Simulation summary

Within RPA@PBEsol//r²SCAN+rVV10, EtOH adsorbed on fluorinated α-Al2O3(0001), with 15.3 bridging F per nm² (coverage 0.73 per nm², intact) (remark: not checked against measurements) is found to have an electronic adsorption energy ΔE_ads, exothermic negative of -0.18 eV. Within r²SCAN+rVV10, SiF2/Ru(0001), clean surface (coverage 0.99 per nm², intact) (remark: this method missed its lab check) is found to have an electronic adsorption energy ΔE_ads, exothermic negative of -3.29 eV. SiF2 adsorbed on bare CoSi2(111), ending in a Si-Co-Si trilayer (coverage 0.91 per nm², intact) was studied in r²SCAN+rVV10 (remark: not checked against measurements), where its electronic adsorption energy ΔE_ads, exothermic negative equals -2.76 eV. atomic N adsorbed on bare bixbyite Y2O3(111) (coverage 0.52 per nm²) was studied in HSE06-D3//r²SCAN+rVV10 (remark: not checked against measurements), where its electronic adsorption energy ΔE_ads, exothermic negative equals -2.00 eV and its energy of adsorption from half an isolated N2 molecule equals 2.91 eV. Within ωB97M-V//r²SCAN+rVV10, SiMe4 adsorbed on α-cristobalite SiO2(101) with 2.4 OSiMe3 and 2.4 OH per nm² (coverage 0.61 per nm², intact) (remark: not checked against measurements; distant slab atoms move, so it may depend on the cell's size; one of several forms of this termination) is found to have an electronic adsorption energy ΔE_ads, exothermic negative of -0.42 eV. CH3/Ir(111), clean surface (coverage 0.98 per nm², intact) was studied in vdW-DF2 (remark: the same calculation in r2SCAN+rVV10 missed its lab check), where its electronic adsorption energy ΔE_ads, exothermic negative equals -1.76 eV. Within r²SCAN+rVV10, SiH4 adsorbed on Si(100)-(2×1), with one Cl on each dimer atom (coverage 0.85 per nm², intact) (remark: not checked against measurements) is found to have an electronic adsorption energy ΔE_ads, exothermic negative of -0.13 eV. hexafluoroacetylacetone (enol) adsorbed on fluorinated monoclinic HfO2(-111), with 18.3 F per nm² (coverage 0.76 per nm², intact) was studied in HSE06-D3//r²SCAN+rVV10 (remark: not checked against measurements; the surface is metastable, as it has a lower form; a bond of the surface opens), where its electronic adsorption energy ΔE_ads, exothermic negative equals -0.87 eV. Within rev-vdW-DF2, H2 adsorbed on Br-precovered Mo(110) with 3.6 Br atoms per nm² (1.12 nm² cell) (remark: this method missed its lab check on clean surfaces) is found to have an adsorbate binding energy (negative = attractive) of -0.37 eV. Within optB88-vdW, MgCp2 adsorbed on bare C54-TiSi2(001) (coverage 0.64 per nm², intact) (remark: not checked against measurements; partly dissociated, with a bond stretched by over 18%; the thin slab distorts; the surface is metastable, as it has a lower form) is found to have an electronic adsorption energy ΔE_ads, exothermic negative of -1.57 eV. MeNH2 adsorbed on β-Si3N4(0001) with 6.0 NH2 and 6.0 NH per nm² (coverage 0.67 per nm², intact) was studied in ωB97M-V//r²SCAN+rVV10 (remark: not checked against measurements), where its electronic adsorption energy ΔE_ads, exothermic negative equals -0.34 eV. Within ωB97M-V//r²SCAN+rVV10, atomic F on unsupported 1L WSe2 (coverage 0.66 per nm²) (remark: not checked against measurements) is found to have an electronic adsorption energy ΔE_ads, exothermic negative of -1.15 eV and an energy of adsorption from half an isolated F2 molecule of -0.33 eV.